First-principles data

According to r2SCAN+rVV10, C18H17NO2S [P21] has a H–N nearest-neighbor distance of 1.01 angstrom, a C–H nearest-neighbor distance of 1.08 angstrom, a C–O nearest-neighbor distance of 1.22 angstrom, a d_NN(C–C) of 1.37 angstrom and a C–S nearest-neighbor distance of 1.77 angstrom.